rev-vdW-DF2 predicts that SiHF2(a) → SiF2(a) + H(a) on the Rh(211) facet (remark: the saddle is mainly another motion than the bond's breaking) has a dTS(Si-H), breaking bond of 1.51 Å, a ν_imag of the transition state (magnitude, slab frozen) of 28 cm⁻¹, a q_Bader(ads) at the TS of 0.23 e and a ZPE(TS) − ZPE(reactant state) of -0.01 eV. ωB97M-V//ωB97X-D3(BJ) predicts that the gas-phase dissociation SbH2Ph⁻ → SbHPh⁻ + H (remark: not checked against measurements; the ion is at best metastable) has a dissociation energy D_0 of 0.90 eV.